Simulation summary

Cl-covered Si(001)-2×1, neutral Te atom on Si's site, lateral cell area of 2.36 nm² by r²SCAN+rVV10 => mean Te–host bond length d_avg at a site in the second atomic layer 2.70 Å, mean length of the Te atom's bonds to the host (in the third atomic layer (between the dimer rows)) 2.70 Å, mean length of the Te atom's bonds to the host (in the fourth atomic layer (between the dimer rows)) 2.71 Å, mean length of the Te atom's bonds to the host (in the fourth atomic layer (under a dimer row)) 2.65 Å, d_avg of the Te–host bonds with Te in atomic layer 6 2.67 Å, mean length of the Te atom's bonds to the host (in the ninth atomic layer) 2.67 Å